Simulation summary

Formula; Symmetry; System; Functional; Remark; Calculated energy band gap [eV]; lab value
tetragonal MgC2; No. 136; +1.6% biaxial strain in the (001) plane; HSE; -; 3.82; -
Ca2La2Pd2CuAg; Cm; at 1 GPa; HSE12s+SOC; -; 0.00; -
monoclinic Ag2Al2SeS3; No. 12; -; GGA-PBEsol; -; 2.24; -
tetragonal CdMnSi; No. 129; on the lattice of MgMnSi; GGA-PBEsol; -; 0.00; -
triclinic TaVPt2Se8; No. 2; -; PBEsol+SOC; -; 0.00; -
orthorhombic Y2GaAl4Si; No. 38; -0.75% biaxial strain in the (001) plane; HSE; -; 0.00; -
orthorhombic PdPbS; No. 29; -; BEEF-vdW; -; 0.00; -
hexagonal Y3CuAg2Ga3; No. 189; -; GGA-PBEsol; -; 0.00; -
tetragonal YbFCl; No. 129; -; HSE; "doubtful: two programs disagree under PBEsol; 4f levels left out"; 7.47; -
cubic MoMn2Ga; No. 225; -; r2SCAN+rVV10; doubtful; 0.00; -
cubic Bi2Mo2O7; No. 227; -; mBEEF; -; 0.00; -
monoclinic PdV2S6; No. 12; -; r2SCAN+D3(BJ); -; 0.00; -
monoclinic PbTiGeO5; No. 15; at 16 GPa; r2SCAN0; -; 3.73; -
orthorhombic Ti3Ir2NiIn2Si; No. 38; -; r²SCAN; -; 0.00; -
orthorhombic Li2SnO3; No. 36; -; r²SCAN; -; 2.67; -
orthorhombic Ru3Ni; No. 65; on the lattice of Fe3Ni; HSE; -; 0.00; -
Li3Y3Pd2PtSi3; Imm2; -; LDA; -; 0.66; -
NaHoO2; C2/m; P2/m order with 50% unlike pairs; HSE; -; 5.33; -
trigonal TaNbInC; No. 164; -; OFR2; -; 0.00; -
Ag2CdSiSe2Te2; Fmm2; -1% biaxial strain in the (001) plane; r²SCAN; -; 0.41; -
trigonal ordered In0.5Ga0.5P; No. 156; -4.5% biaxial strain in the (0001) plane; GGA-PBEsol; -; 0.60; In0.5Ga0.5P (phase not stated): band gap 1.83 eV (p-type layer in tandem cell)
hexagonal NbW3Se6Te2; No. 187; -0.8% uniaxial strain along [1-100]; LDA; -; 0.00; -
tetragonal Ta5Mn4Ni; No. 123; -; HISS; -; 0.00; -
monoclinic C7H8N4Te; No. 4; at 3 GPa; HSE06+D3; -; 1.78; -